At the DFT-r2SCAN level, AlCoGeO5 (space group P-1) shows a density of 5.15 g/cm³, an energy above competing phases of 33 meV/atom and a cohesive energy of 5.40 eV/atom.
According to DFT-r2SCAN, Pt2Ca5 (space group C2/c) has a density of 4.82 g/cm³, an energy above competing phases of -5 meV/atom, a cohesive energy of 3.85 eV/atom and a states at Fermi level of 0.53 per eV per atom.
According to DFT-r2SCAN, Th2K2O5 (space group C2/m) has a density of 5.74 g/cm³, an energy above competing phases of 108 meV/atom and a cohesive energy of 6.25 eV/atom.
According to DFT-r2SCAN, Ir3ReMo2 (space group Pmma) has a density of 18.14 g/cm³, an energy above competing phases of 0 meV/atom, a cohesive energy of 7.00 eV/atom and a states at Fermi level of 0.52 per eV per atom.
At the DFT-r2SCAN level, PbHf7Zr8O32 (space group I-42m) shows a density of 8.25 g/cm³, an energy above competing phases of 42 meV/atom and a cohesive energy of 7.38 eV/atom.
According to r2SCAN+rVV10, LiAl5As4TeSe (space group Pmc21) has a density of 3.76 g/cm³ and a cohesive energy of 3.89 eV/atom.
At the HSE06+D3 level, Bi4CuNiMg2Sm2 (space group P3m1) shows a density of 8.02 g/cm³ and an energy above competing phases of 133 meV/atom.
According to DFT-r2SCAN, SrHfP2 (space group R-3m) has a density of 5.99 g/cm³, an energy above competing phases of -57 meV/atom, a cohesive energy of 5.13 eV/atom and a states at Fermi level of 0.09 per eV per atom.
According to r2SCAN+rVV10, MgLa3O (space group Pm-3m) has a density of 5.72 g/cm³, an energy above competing phases of -32 meV/atom, a cohesive energy of 4.80 eV/atom and a states at Fermi level of 0.70 per eV per atom.
According to DFT-r2SCAN, Zr4Ti3Ge2C6 (space group P63/mmc) has a density of 6.04 g/cm³, an energy above competing phases of 95 meV/atom, a cohesive energy of 6.83 eV/atom and a states at Fermi level of 0.16 per eV per atom.
According to DFT-r2SCAN, AlNiCu2 (space group P4/mmm) has a density of 7.60 g/cm³, an energy above competing phases of 52 meV/atom, a cohesive energy of 4.29 eV/atom and a states at Fermi level of 0.50 per eV per atom.
At the r2SCAN+rVV10 level, OsRuTe4 (space group P21212) shows a density of 9.68 g/cm³, an energy above competing phases of 0 meV/atom and a cohesive energy of 4.50 eV/atom.